Computed values

RPBE-D3(0) on r²SCAN+rVV10 geometries predicts that an isolated Cl2 molecule on free-standing 1L h-BN with an 16-atom pyrene-type pore whose 10 rim atoms are each bonded to one H (the defect, once relaxed, is different on its two sides, one of which is termed upper) (remark: r2SCAN+rVV10 missed its lab check on the few such cases measured; bonds of the sheet break open; the molecule pulls one of the sheet's atoms from its place; HCl comes free of the sheet; one such state, which may not be the lowest) has an energy relative to the free gas (dissociated) of -2.50 eV.

r²SCAN+rVV10 predicts that one Ar atom on free-standing graphene with a divacancy whose 4 rim atoms each carry one H (remark: r2SCAN+rVV10 missed its lab check on the few such cases measured) has a potential energy at the permeation saddle point relative to infinite gas–sheet separation of 6.30 eV, an energy of physisorption (negative if energetically favourable) of -0.126 eV and a translocation barrier measured from the physisorption minimum of 6.43 eV.